DFT results

Q: What does HSE06 give for Al8P4As3Sb (space group P3m1) (-0.75% uniaxial strain along [11-20])?
A: The calculated smallest direct gap is 1.155 eV, the energy relative to the unstrained cell is 0.489 meV/atom and the uniaxial stress, positive in tension is -0.922 GPa.

Task: estimate the PET-OMat-S (machine-learned potential) result for Zn2InSb2 (space group P-3m1).
Answer: shear modulus (Hill average) 9.52 GPa, Young's modulus (Hill average) 26.45 GPa, elastic constant C11 57.69 GPa, elastic constant C12 35.27 GPa, elastic constant C13 28.83 GPa and elastic constant C33 57.02 GPa